First-principles data

When an unsupported 5-cation-layer Hf₀.₅Zr₀.₅O₂ (101) slab cleaved from the tetragonal P42/nmc phase (orientation given in the axes of a 3.6 × 3.6 × 5.2 Å cell, Hf planes alternating with Zr planes, 5 H₂O per surface, in-plane cell area 45 Å²) is calculated with r2SCAN on r2SCAN+rVV10 geometries (remark: the same calculation in r2SCAN+rVV10 missed its lab check; the bare film is only metastable; it may have no barrier to the lower form; only metastable), the adsorption energy per H₂O relative to the bare film (negative if favorable) is -1.034 eV. When a free-standing (101) film of 8 cation layers cut from polar orthorhombic (Pca21) ZrO2 (polar axis c, 1×2 cell, with 1 × (OH⁻ added on the positive face and H⁺ added on the negative face) per 74 Å² cell) is calculated with one-shot HSE06 on r2SCAN+rVV10 orbitals and geometries (remark: not checked against measurements; includes the effect of the field from its faces' net charge; the bare film is only metastable), the adsorption energy ΔE_ads of H₂O on the bare slab, normalized per pair of surface charges added (negative if stabilizing) is -3.460 eV.